Simulation summary

In<sub>2</sub>Si<sub>2</sub>O<sub>7</sub> (space group No. 12), -4.5% biaxial strain in the (010) plane / r2SCAN (remark: doubtful) / hole mass (harmonic mean over directions) 2.295 m_e